{"compound": "Ga₂AlP₃", "space_group": "P3m1, No. 156", "method": "RPBE", "remark": "doubtful: it includes the strain energy of another functional's geometry", "formation energy [eV per atom]": -0.50}
{"compound": "Sr₂TiFeO₆", "space_group": "P4/mmm, No. 123", "method": "r²SCAN+rVV10", "formation energy [eV per atom]": -2.93}
{"compound": "In₄Ga₂PAs₅", "space_group": "C2, No. 5", "method": "GGA-PBE", "remark": "doubtful: it includes the strain energy of another functional's geometry", "formation energy [eV per atom]": -0.26}
{"compound": "Ca3NiIrO6", "space_group": "R-3c", "method": "PBE+U", "formation energy [eV per atom]": -2.35}